Simulation summary

Crystal & Space group & Method & Result \\
\hline
L12 ScPd3 & Pm-3m & r²SCAN & σ$_{abs}$/V for a small spherical nanoparticle in water at λ = 400–700 nm 8.1 μm²/μm³; σ$_{abs}$/V for a small spherical nanoparticle in water at λ = 700–1350 nm 5.7 μm²/μm³ \\
CaPdPtGa$_{5}$ & Imm2 & r²SCAN & magnitude of the Pd quadrupole coupling constant 36.5 MHz; highest pure quadrupole resonance frequency of palladium 9.71 MHz \\
Ti3NiO & Cmcm & r²SCAN & plasma frequency 3.07 eV; rms electron group velocity at E$_{F}$ 2.51 ×10⁵ m/s; bulk resistivity × electron mean free path 14.1 ×10⁻¹⁶ Ω m²; smallest principal plasma frequency 2.75 eV; ħω_p (max) 3.61 eV; ρ$_{0λ}$ along the best axis 10.9 ×10⁻¹⁶ Ω m² \\
La$_{3}$Mg$_{2}$Al & P-3m1 & r²SCAN & unscreened Drude plasma frequency ħω_p 3.00 eV; lowest-energy plasmon 4.95 eV; width of the transparent region above the plasmon frequency 0.00 eV; −ε$_{1}$/ε$_{2}$ at 633 nm 0.12; absorptance averaged over the solar spectrum in the opaque limit 41 %; luminous transmittance T$_{lum}$ for a 10 nm thin film 21 % \\
K2ZrS3 & Cmcm & r²SCAN & r2SCAN E$_{g}$ w/o SOC 1.93 eV \\
C8H12N6O7 & P21 & HSE & calculated E$_{g}$ 3.43 eV \\
Y$_{4}$Al$_{3}$ & P6/mmm & r²SCAN & average net Bader charge per Y atom 0.82 e; average net Bader charge per Al atom -1.10 e \\
Ce2NSBr2 & Pmc21 & r2SCAN+rVV10 & calculated E$_{g}$ 0.09 eV \\